First-principles data

Compound & Symmetry & Method & Result \\
\hline
zinc silicate-V & - & r2SCAN+U, scaled to measurement & r2SCAN+U-derived photon energy of Mn(II) emission 1.73 eV \\
Gd3MgHO5 & Cmc21 & r²SCAN & calculated band gap 4.06 eV \\
O5 Sb1 U1 & C2/c & r2SCAN+U & mass density 7.48 g/cc; energy relative to competing phases -65 meV/atom \\
Ba2 Ca1 Sn1 Te4 & Ama2 & HSE06 & calculated band gap 1.81 eV \\